Computed values

compound & symmetry & case & theory & calculated band gap [eV] \\
\hline
LuInO3 & P63cm & - & HSE06 hybrid DFT & 3.3 \\
orthorhombic Ba$_{23}$Sr$_{8}$PdO$_{32}$ & Pmmm, no. 47 & no spin & r2SCAN0 & 3.2 \\
monoclinic Pb$_{3}$GeS$_{4}$ & Pm, no. 6 & - & r2SCAN meta-GGA & 1.4 \\
tetragonal Y$_{3}$Si$_{6}$N$_{11}$ & P4bm, no. 100 & - & HSE06 hybrid DFT & 4.3 \\
NaGe3SbTe5 & Cm & - & HSE06 hybrid DFT & 0.8 \\
monoclinic Cu$_{2}$MoO$_{5}$ & C2/m, no. 12 & - & r2SCAN+U & 1.7 \\
orthorhombic barium thiosilicate & Pnma, no. 62 & - & HSE06 hybrid DFT & 4.1 \\
monoclinic Ca$_{2}$Ga$_{2}$GeO$_{7}$ & P2$_{1}$, no. 4 & - & TASK & 5.2 \\